DFT results

Compound, Case, Theory, Remark, Frenkel–Kontorova width of a shear-type domain wall [nm]
"bilayer of α-In2Se3-type In2S3, top layer fourfold side down and bottom layer fourfold side up, sliding from AcBbA BcCaB to AcBbA CaAbC stacking", "εxx = εyy = -4%, atomic planes listed from the bottom, A/B/C for anions and a/b/c for cations", DFT (LDA), "the same calculation in r2SCAN+rVV10 missed its lab check; a layer's own planes slip at some shifts, so it may keep its form only by symmetry", 4.01